Calculated properties

According to r2SCAN meta-GGA, germanium-site lead (site 1 of 2) in Ba₄Ge₂O (space group P2₁/m, monoclinic) (on 1 of 8 sublattice sites) has a substitution energy of -0.21 eV.
At the optB88-vdW level, Ni substituting for V in A15 V3Si (space group Pm-3n) (1 in 24) (remark: doubtful: it includes the strain energy of another functional's geometry) shows a substitution energy of -0.36 eV.
At the r2SCAN meta-GGA level, phosphorus-site sulfur (site 4 of 5) in ordered In₀.₅Al₀.₅P₀.₆₂₅Sb₀.₃₇₅ (space group Pm, monoclinic) (on 1 of 10 sublattice sites) (remark: doubtful) shows a substitution energy of 0.08 eV.
At the PET-OMAD-S+D3(BJ) (machine-learned potential) level, tellurium-site iodine in chalcopyrite silver indium telluride (on 1 of 16 sublattice sites) shows a substitution energy of -0.21 eV.
At the DFT (PBEsol) level, oxygen-site chlorine in Sr₂MgRhO₆ (space group R3̄, rhombohedral) (on 1 of 18 sublattice sites) (remark: not the ground state; doubtful: the cells may be in different spin or electronic states, so their differences needn't come from the stated change) shows a substitution energy of 0.59 eV.
At the r2SCAN+rVV10 level, sulfur-site chlorine (site 3 of 3) in Ba₆PtS₅ (space group C2/m, monoclinic) (on 1 of 15 sublattice sites) (remark: doubtful: it includes the strain energy of another functional's geometry) shows a substitution energy of 0.36 eV.
According to PET-OMat-S (machine-learned potential), palladium-site indium in CsCl-type MnPd (on 1 of 16 sublattice sites) (remark: not the ground state) has a substitution energy of 0.98 eV.
According to PET-OMat-S (machine-learned potential), tantalum-site niobium in Zr₂TaMoC₄ (space group P1, triclinic) (on 1 of 4 sublattice sites) has a substitution energy of 0.32 eV.
At the r2SCAN meta-GGA level, manganese-site molybdenum in Mn₂Pd₆Sn (space group P1̄, triclinic) (on 1 of 8 sublattice sites) (remark: doubtful: it includes the strain energy of another functional's geometry) shows a substitution energy of 1.55 eV.
According to DFT (PBEsol), manganese-site antimony in tau-manganese aluminum (space group P4/mmm, tetragonal) (on 1 of 16 sublattice sites) has a substitution energy of 2.18 eV.
According to r2SCAN+SOC, Ag substituting for Zr in rock-salt ZrN (space group Fm-3m) (1 in 27) has a substitution energy of 4.96 eV.
At the SevenNet-0 (machine-learned potential) level, germanium-site chromium in Mn₂CoGe (space group F4̄3m, cubic) (on 1 of 8 sublattice sites) shows a substitution energy of 0.88 eV.
According to r2SCAN+D3(BJ), As substituting for S (site 5 of 6) in W2MoS6 (space group P1) (1 in 24) has a substitution energy of 2.02 eV.
At the DFT (PBEsol) level, Cu substituting for Ca in CaInAlF6 (space group P312) (1 in 6) shows a substitution energy of 7.36 eV.
According to PET-OMat-S (machine-learned potential), silicon-site boron (site 2 of 4) in CSi₇ (space group P4̄m2, tetragonal) (on 1 of 28 sublattice sites) has a substitution energy of 1.36 eV.
According to r2SCAN meta-GGA, P substituting for S (site 4 of 5) in Cd4Hg3S5Se2 (space group Cm) (1 in 15) has a substitution energy of 1.64 eV.
According to PET-OMat-S (machine-learned potential), tin-site silver (site 1 of 2) in ordered Ba₀.₅Sr₀.₅SnSe₂ (space group P2/m, monoclinic) (on 1 of 8 sublattice sites) has a substitution energy of 0.71 eV.
At the HSE06 hybrid DFT level, Zr substituting for Ta (site 3 of 3) in Ta3NbMo4 (space group P4/mmm) (1 in 12) shows a substitution energy of 0.91 eV.
At the HSE06 hybrid DFT level, lithium-site cadmium in Li₂BaMg₂Si₂ (space group R3̄m, rhombohedral) (on 1 of 14 sublattice sites) shows a substitution energy of 0.53 eV.
According to r2SCAN+rVV10, Co substituting for Pt in Y2PtSi3 (space group P6/mmm) (1 in 4) has a substitution energy of 1.71 eV.
According to HSE06 hybrid DFT, titanium-site tin in AlB2-type titanium diboride (on 1 of 8 sublattice sites) has a substitution energy of 8.25 eV.
According to DFT-LDA, cadmium-site copper (site 1 of 3) in MgCd₃Hg₃S₇ (space group P1, triclinic) (on 1 of 6 sublattice sites) (remark: doubtful: it includes the strain energy of another functional's geometry) has a substitution energy of 1.46 eV.
At the r2SCAN+SOC level, tin-site indium (site 1 of 4) in NiAg₁₁Sn₄ (space group Pmm2, orthorhombic) (on 1 of 8 sublattice sites) (remark: doubtful: it includes the strain energy of another functional's geometry) shows a substitution energy of -0.34 eV.
At the HSE06 hybrid DFT level, copper-site iron in copper niobate (CuNb₂O₆) (space group P1̄, triclinic) (on 1 of 4 sublattice sites) (remark: not the ground state) shows a substitution energy of -1.34 eV.